Calculated properties

formula, space group, system, method, result, experimental value
CsCl-type MgO, -, -, DFT-HSE06, electron complexity factor (HSE06) 1; minimum eigenvalue of the electron effective mass tensor at the HSE06 level 0.31 m_0; HSE06 conduction-band effective mass in the heavy-mass direction 0.31 m_0; assured Fermi surface complexity factor for electrons from HSE06 1; assured HSE06 electron DOS effective mass 0.30 m_0, -
SiAs₄Te₇, P3̄m1, -, DFT-HSE06, calculated band gap E_g 0.36 eV, -
(110) Hf₂VFeAl₂ surface, Cmcm, slab: large, DFT-r2SCAN, hydrogen adsorption energy calculated with the r²SCAN functional -0.92 eV; sulfur adsorption energy calculated with the r²SCAN functional -3.07 eV; E_ads(H) − E_ads(S) (r2SCAN) 2.15 eV, -
TaMoN, P4/nmm, (001) surface, DFT-r2SCAN, surface energy γ 1.43 J/m^2, -
(001) Ag₂MgSiTe₄ surface, I4̄2m, -, r2SCAN+rVV10, VBM depth below vacuum 5.17 eV, -
Li2MnN2, Ibam, -, r2SCANh, calculated band gap E_g 1.53 eV, -
Fe₃Al₂Ge, P6₃/mmc, -, r2SCAN+rVV10, mean atomic volume 13.0 Å³ per atom, -
(110) Cu₂BeSnTe₄ surface, I4̄, -, the study of adsorption in HSE06 (starting from r2SCAN+rVV10's structures), DFT-HSE06 adsorption energy of atomic sulfur -0.02 eV, -
Li2CaSiO4, I-42m, -, DFT-r2SCAN, hole polaron level depth (ε_pol − E_VBM) 2.28 eV; self-trapping energy of the hole polaron 0.729 eV, -
CaY₂O₄, Pnma, -, DFT-HSE06, calculated band gap E_g 5.32 eV, -
Hg₃SeS₂, Cc, -, r2SCAN+rVV10, shear modulus of elasticity 13 GPa; Young's modulus 36 GPa, -
Sr2NiGe3, Fmmm, "(111) surface, no spin", DFT-PBEsol, surface energy γ 0.82 J/m^2, -
rhombohedral Bi₂Se₃, -, -, r2SCAN+rVV10, ρ 7.48 g/cc; energy relative to competing phases -72 meV per atom; E_coh per atom 3.08 eV/atom, "density 7.66 g/cm³, cohesive energy 2.62 eV per atom (heats of formation)"
ZnSe, -, "neutral vacant Zn site, Zn-rich", r2SCAN+rVV10, defect formation energy 3.67 eV, -
(211) L12 VRh₃ surface, -, -, DFT-r2SCAN, work function 4.56 eV, -
Cu2HfSn, P63/mmc, -, DFT-r2SCAN, net magnetization 0.00 Bohr magnetons per atom, -
Ba₃Nb₂O₇, I4/mmm, -, r2SCAN+rVV10, mean atomic volume 15.0 Å³ per atom, -
VI2Br, C2/m, -, r2SCAN+rVV10, shear modulus of elasticity 10 GPa; Young's modulus 24 GPa, -
V₂O₃(SeO₄)₂, C2/c, -, DFT-r2SCAN, net magnetization 0.00 Bohr magnetons per atom, -
Ti₂VO₅, C2/c, -, r2SCAN+U, formation energy of a surface O vacancy 4.08 eV, -
(100) CsTaN₂ surface, I4̄2d, -, r2SCAN+rVV10, surface energy γ 1.75 J/m^2, -
PrNbO4, C2/c, -, DFT-HSE06, mean atomic volume 13.6 Å³ per atom, -
Hf₃Ir₅B₂, P4/mbm, -, DFT-PBEsol, net magnetization 0.00 Bohr magnetons per atom, -
FeAlSi, I4mm, -, DFT-r2SCAN, ρ 5.08 g/cc; energy relative to competing phases 38 meV per atom; E_coh per atom 4.55 eV/atom; density of states at the Fermi level 0.18 per eV per atom, -